- SeSn<sub>2</sub>Te (R-3m, rhombohedral): DFT (r2SCAN) (remark: doubtful: it includes the strain energy of another functional's geometry) formation energy -0.32 eV per atom
- Ge<sub>2</sub>HfTi (Pmma, orthorhombic): MACE-MPA-0 (machine-learned potential) (remark: doubtful) formation energy -0.44 eV per atom
- Fe<sub>2</sub>Ni<sub>3</sub>Pt<sub>3</sub> (P4mm, tetragonal): MACE-MPA-0 (machine-learned potential) formation energy -0.15 eV per atom
- MoSe<sub>6</sub>Te<sub>2</sub>W<sub>3</sub> (Pm, monoclinic): PET-OMat-S+D3(BJ) (machine-learned potential) formation energy -0.46 eV per atom
- CNb<sub>2</sub>O (P-6m2, hexagonal): DFT-PBE formation energy -1.17 eV per atom
- NiPdPt<sub>2</sub>Si<sub>4</sub> (Pm, monoclinic): RPBE (remark: doubtful: it includes the strain energy of another functional's geometry) formation energy -0.52 eV per atom
- marcasite FeTe<sub>2</sub> (Pnnm, orthorhombic): DFT (LDA) formation energy -0.16 eV per atom; vs expt.: formation enthalpy = -0.249 eV/atom (298 K)
- KLiNb<sub>2</sub>O<sub>6</sub> (C2, monoclinic): DFT-PBEsol (remark: doubtful) formation energy -2.60 eV per atom
- rhombohedral Sb<sub>2</sub>Se<sub>3</sub>, 2D sheet, thickness 1 layer: PBE+D3 (remark: doubtful: it includes the strain energy of another functional's geometry) formation energy -0.21 eV per atom
- PtSe<sub>4</sub>Zr (P2/m, monoclinic), 2D sheet, thickness 1 layer: PET-OMat-S (machine-learned potential) (remark: doubtful: it includes the strain energy of another functional's geometry) formation energy -0.78 eV per atom
- N<sub>5</sub>Ti<sub>4</sub>Zr (I4/mmm, tetragonal): DFT (LDA) formation energy -2.14 eV per atom
- In₂AlGaO₆ (R3): SevenNet-l3i5 (machine-learned potential) formation energy -1.93 eV per atom